Simulation summary

crystal	space group	method	result
orthorhombic Pb2OClF	Cmme, #67	r2SCAN	mean Bader effective charge Q_B of Pb 1.40 e; mean Bader effective charge Q_B of O -1.24 e; mean Bader effective charge Q_B of Cl -0.77 e; mean Bader effective charge Q_B of F -0.80 e
orthorhombic V5Ru6Pt	Immm, #71	r2SCAN	mean Bader effective charge Q_B of V 1.16 e; mean Bader effective charge Q_B of Ru -0.81 e; mean Bader effective charge Q_B of Pt -0.93 e
BaPd3P2	C2/m	r2SCAN	mean Bader effective charge Q_B of Ba 1.26 e; mean Bader effective charge Q_B of Pd -0.14 e; mean Bader effective charge Q_B of P -0.42 e
Zr2InN	R-3m	r2SCAN	mean Bader effective charge Q_B of Zr 1.48 e; mean Bader effective charge Q_B of In -0.98 e; mean Bader effective charge Q_B of N -1.98 e
monoclinic Y2Ti3Ge4	P21/c, #14	r2SCAN	mean Bader effective charge Q_B of Y 1.57 e; mean Bader effective charge Q_B of Ti 1.20 e; mean Bader effective charge Q_B of Ge -1.69 e
tetragonal Ba2Pd3AgGe4	P-4m2, #115	r2SCAN	mean Bader effective charge Q_B of Ba 1.27 e; mean Bader effective charge Q_B of Pd -0.64 e; mean Bader effective charge Q_B of Ag -0.27 e; mean Bader effective charge Q_B of Ge -0.09 e
monoclinic CsBaNbO4	P21/m, #11	r²SCAN+rVV10	mean Bader effective charge Q_B of Cs 0.87 e; mean Bader effective charge Q_B of Ba 1.59 e; mean Bader effective charge Q_B of Nb 2.58 e; mean Bader effective charge Q_B of O -1.26 e
rhombohedral K3LiU3S8	R-3m, #166	r²SCAN+rVV10	mean Bader effective charge Q_B of K 0.82 e; mean Bader effective charge Q_B of Li 0.91 e; mean Bader effective charge Q_B of U 2.10 e; mean Bader effective charge Q_B of S -1.21 e